PBEsol+DMFT run on Al12Mn (Im-3, no. 204) finished: largest lasting moment of a d shell in the paramagnet = 0.233 μB, largest instantaneous moment of a d shell = 1.952 μB
DFT (r2SCAN) run on AuMgBa (P4/nmm, no. 129), (101) surface, 7.9 Å thin film finished: mean distance to the nearest neighbour = 2.901 Å, distance between the film's outermost nuclei = 6.945 Å, shortest distance between two atoms = 2.631 Å
SOGGA11 run on Nb2Ta3C2N3 (P3m1, no. 156) finished: density of states within about 0.4 eV of the Fermi level = 0.448 states/eV per atom
hybrid DFT (HSE06) run on Mg3RuRh2Sn3 (P-62m), neutral Mg vacancy, 27-atom cell, from the pure elements (remark: doubtful: it includes the strain energy of another functional's geometry) finished: defect formation energy = 2.05 eV